Computed values

diamond (Fd-3m) with B on 1.56% of the C sites (2.8×10²¹ cm⁻³), periodic array of neutral dopants, at the undoped r2SCAN lattice, no spin-orbit coupling
functional: HSE06 on r²SCAN geometries
remark: this method missed its lab check
calculated change in the band gap on doping (between the host-like band edges): -0.209 eV

germanium (space group Fd-3m) substitutionally doped with indium to 8.1×10²⁰ atoms/cm³ (1.85 atomic percent), periodic neutral impurities, r2SCAN lattice of the undoped host, spin-orbit coupling neglected, conduction band minimum taken at the L point
functional: LAK on r²SCAN geometries
remark: the same calculation in HSE06 missed its lab check
calculated change in the band gap on doping (between the host-like band edges): -0.122 eV

Si3Ge (P-4m2) with P on 2.08% of the Si sites (7.5×10²⁰ cm⁻³), ordered alloy, periodic array of neutral dopants, site beside 4 Si, at the undoped r2SCAN lattice, site symmetry -42m, no spin-orbit coupling
functional: HSE06 on r²SCAN geometries
remark: this method missed its lab check; another form is close in energy, and other methods may prefer it
calculated change in the band gap on doping (between the host-like band edges): 0.000 eV

P63mc 4H-SiC with 2.08% Bi occupancy of the Si sublattice (1.0×10²¹ cm⁻³), ordered array of neutral impurities on quasi-cubic (k) sites, 4 nearest-neighbor C, pure host's r2SCAN lattice, local symmetry 3m, spin-orbit coupling neglected
functional: HSE06 on r²SCAN geometries
remark: not checked against measurements; another form is close in energy, and other methods may prefer it
calculated change in the band gap on doping (between the host-like band edges): -0.083 eV

Si3Ge (P-4m2) with Te on 6.25% of the Ge sites (7.5×10²⁰ cm⁻³), ordered alloy, periodic array of neutral dopants, at the undoped r2SCAN lattice, no spin-orbit coupling
functional: HSE06 on r²SCAN geometries
remark: this method missed its lab check
calculated change in the band gap on doping (between the host-like band edges): -0.330 eV

Ge (Fd-3m) with P on 3.12% of the Ge sites (1.4×10²¹ cm⁻³), periodic array of neutral dopants, at the undoped r2SCAN lattice, no spin-orbit coupling, conduction band edge taken at L
functional: HSE06 on r²SCAN geometries
remark: this method missed its lab check; the band edge that is followed isn't the host's outermost in this method
calculated change in the band gap on doping (between the host-like band edges): -0.048 eV

ZnO (P63mc) with Si on 2.78% of the Zn sites (1.2×10²¹ cm⁻³), periodic array of neutral dopants, at the undoped r2SCAN lattice, no spin-orbit coupling
functional: r²SCAN
remark: the same calculation in HSE06 missed its lab check
calculated change in the band gap on doping (between the host-like band edges): -0.106 eV

Si3Ge:In (P-4m2, [In] = 7.5×10²⁰ cm⁻³, 2.08% of Si sites), ordered alloy, periodic array of neutral dopants, site beside 2 Si and 2 Ge, at the undoped r2SCAN lattice, site symmetry mm2, no spin-orbit coupling
functional: HSE06 on r²SCAN geometries
remark: this method missed its lab check; another form is close in energy, and other methods may prefer it
calculated change in the band gap on doping (between the host-like band edges): -0.157 eV

ZnO (P63mc) with Mo on 6.25% of the Zn sites (2.6×10²¹ cm⁻³), periodic array of neutral dopants, at the undoped r2SCAN lattice, no spin-orbit coupling
functional: r²SCAN
remark: the same calculation in HSE06 missed its lab check
calculated change in the band gap on doping (between the host-like band edges): -0.020 eV

GaN:S (P6_3mc, N_S = 9.2×10²⁰ cm⁻³, substitutional on 2.08% of the N sublattice), periodic neutral impurities, r2SCAN lattice of the undoped host, spin-orbit coupling neglected
functional: TASK on r²SCAN geometries
remark: the same calculation in HSE06 missed its lab check
calculated change in the band gap on doping (between the host-like band edges): 0.009 eV

Ge-substituted InAs (F-43m, 3.7% Ge occupancy on the As site, 6.6×10²⁰ cm⁻³), periodically arranged neutral impurities, cell dimensions from r2SCAN+rVV10 for the undoped crystal, no spin-orbit interaction
functional: HSE06 on r²SCAN geometries
remark: this method missed its lab check
calculated change in the band gap on doping (between the host-like band edges): -0.094 eV

Nb-doped 2H-MoSe2 (P63/mmc) with 3.12% of Mo sites substituted (5.0×10²⁰ cm⁻³), ordered uncharged dopants in a bulk layered crystal, r2SCAN+rVV10-optimized lattice of the undoped material, spin-orbit effects ignored
functional: LAK on r²SCAN+rVV10 geometries
remark: the same calculation in HSE06 missed its lab check
calculated change in the band gap on doping (between the host-like band edges): -0.031 eV

4H polytype of SiC (P6₃mc) in which antimony occupies 0.781% of the silicon sites (3.8×10²⁰ dopants per cm³), r2SCAN cell dimensions of the dopant-free crystal, periodic neutral dopants, h site 4-fold coordinated by C, local point group 3m, spin-orbit effects excluded
functional: r²SCAN
remark: the same calculation in HSE06 missed its lab check; another form is close in energy, and other methods may prefer it
calculated change in the band gap on doping (between the host-like band edges): -0.025 eV

germanium (space group Fd-3m) substitutionally doped with tin to 2.0×10²⁰ atoms/cm³ (0.463 atomic percent), periodic neutral impurities, r2SCAN lattice of the undoped host, spin-orbit coupling neglected, conduction band minimum taken at the L point
functional: LAK on r²SCAN geometries
remark: the same calculation in HSE06 missed its lab check
calculated change in the band gap on doping (between the host-like band edges): 0.000 eV

Si (Fd-3m) with Ge on 1.56% of the Si sites (7.7×10²⁰ cm⁻³), periodic array of neutral dopants, at the undoped r2SCAN lattice, no spin-orbit coupling
functional: HSE06 on r²SCAN geometries
remark: this method missed its lab check
calculated change in the band gap on doping (between the host-like band edges): -0.007 eV

InGaZnO4 (R3m) with Y on 6.25% of the Ga sites (7.7×10²⁰ cm⁻³), crystal with Ga and Zn in separate layers, periodic array of neutral dopants, at the undoped r2SCAN lattice, no spin-orbit coupling
functional: TASK on r²SCAN geometries
remark: the same calculation in HSE06 missed its lab check
calculated change in the band gap on doping (between the host-like band edges): 0.069 eV